DFT results

zinc gallium aluminum oxide (ZnGaAlO<sub>4</sub>) (P3m1, trigonal); r2SCAN meta-GGA; cell volume per atom: 10.1 A^3/atom
ordered Mg<sub>0.5</sub>Hg<sub>0.5</sub>Se(110) surface (I-42d, tetragonal); r2SCAN+rVV10; E<sub>surf</sub>: 0.45 J/m²
Cs4GeSi3 (P-43n); r2SCAN meta-GGA; net spin moment: 0.00 μB/atom
Cu3Pt2AlIr6S16 (I-42m); HSE06 hybrid DFT; Young's modulus E: 144 GPa; shear modulus: 56 GPa; K: 118 GPa
SrZnSn5 (Cc); r2SCAN meta-GGA; volumetric mass density: 5.53 g cm⁻³; cohesive energy per atom: 3.02 eV per atom
half-Heusler CuMgSb(110) surface; DFT (PBEsol); work function φ: 4.01 eV
lithium vanadium oxide (LiVO<sub>2</sub>) (I4<sub>1</sub>/amd, tetragonal); r2SCAN+U; E<sub>form</sub>: -2.48 eV per atom
strontium osmium oxide (SrOs<sub>2</sub>O<sub>6</sub>) (R32, rhombohedral); r2SCAN meta-GGA; largest site-resolved magnetic moment: 0.97 Bohr magnetons; magnetic polarization J: 0.00 T